Computed values

| compound | method | remark | log10(k_des/s⁻¹) at 200 °C | log10(k_des/s⁻¹) at 300 °C | log10(k_des/s⁻¹) at 400 °C |
|---|---|---|---|---|---|
| CH3NH2 adsorbed on the Mo (111) facet | detailed balance with unit sticking on rev-vdW-DF2 | this method missed its lab check on binding energies | 3.4 | 5.5 | 7.0 |